Task: estimate the DD-RSH-CAM result for substitutional Te on the Si site (Te_Si) in FeSi-type RuSi (P2_13) (remark: a further charge may be stable; this method missed its lab check).
Answer: lowest stable defect charge state 0.00 e

Q: What does DD-RSH-CAM give for a N interstitial (N_i) in C-type Dy2O3 (remark: a lower state may be missing; the guest may have taken a host atom's site; a further charge may be stable; this method missed its lab check)?
A: The lowest stable defect charge state is -3 e.

Q: What does HSE06 give for interstitial Ru in In3AlAs4 (P-43m) (an ordered alloy) (remark: a lower state may be missing; this method missed its lab check)?
A: The lowest stable defect charge state is 0.00 e.

Q: What does HSE06 give for Fe on Sc's site in ScAl7N8 (Cm) (an ordered alloy) (remark: this method missed its lab check)?
A: The lowest stable defect charge state is -1 e.

Q: What does HSE06 give for Co on Ga's site in zinc-blende GaP (F-43m) (remark: a charge may not be stable; this method missed its lab check)?
A: The lowest stable defect charge state is -2 e.

Q: What does DD-RSH-CAM give for Fe on Ta's site in Ta3N5 (Cmcm) (on the 4c site with 6 N neighbours at a mean 2.08 Å) (remark: this method missed its lab check)?
A: The lowest stable defect charge state is -2 e.

Task: estimate the DD-RSH-CAM result for interstitial Cl in α-Ga2O3 (R-3c) (remark: a lower state may be missing; the guest may have taken a host atom's site; a further charge may be stable; this method missed its lab check).
Answer: lowest stable defect charge state -1 e

Q: What does DD-RSH-CAM give for substitutional Mo on the Si site (Mo_Si) in sinoite (Si2ON2) (remark: the carriers may be the host's own; a charge may not be stable; a further charge may be stable)?
A: The lowest stable defect charge state is -4 e.

Q: What does DD-RSH-CAM give for substitutional Cl on the O site (Cl_O) in hexagonal La2O3 (site 1a, local environment La: 6, O: 6, mean bond length at the site 2.94 Å) (remark: a further charge may be stable; this method missed its lab check)?
A: The lowest stable defect charge state is 0.00 e.

Task: estimate the r²SCAN+rVV10 with HSE06 band edges result for interstitial Si in As2Se3 (C2/m) (remark: a further charge may be stable; a lower state may be missing; this method missed its lab check).
Answer: lowest stable defect charge state 0.00 e

Q: What does r²SCAN with HSE06 band edges give for substitutional As on the Al site (As_Al) in ordered In0.125Al0.875N (Cm) (ordered-alloy cell, site 2a, N coordination number 4, mean interatomic distance to these N atoms 1.91 Å) (remark: a charge may not be stable)?
A: The lowest stable defect charge state is -2 e.

Q: What does DD-RSH-CAM give for C at a substitutional site (C_Te) in t-Te (remark: a further charge may be stable; a charge may not be stable; this method missed its lab check)?
A: The lowest stable defect charge state is -2 e.

Q: What does HSE06 give for interstitial Mn in β-Si3N4 (P63/m) (remark: a lower state may be missing; the carriers may be the host's own; a charge may not be stable; this method missed its lab check)?
A: The lowest stable defect charge state is -3 e.

Q: What does HSE06 give for a W interstitial (W_i) in h-BN (remark: a lower state may be missing; this method missed its lab check)?
A: The lowest stable defect charge state is 0.00 e.

Q: What does HSE06 give for a Ti interstitial (Ti_i) in rhombohedral AlLaO3 (R-3c) (remark: a lower state may be missing; a further charge may be stable; this method missed its lab check)?
A: The lowest stable defect charge state is 0.00 e.

Task: estimate the HSE06 result for substitutional Au on the W site (Au_W) in tungstenite (WS2) (P6_3/mmc) (remark: a charge may not be stable; a lower state may be missing).
Answer: lowest stable defect charge state -2 e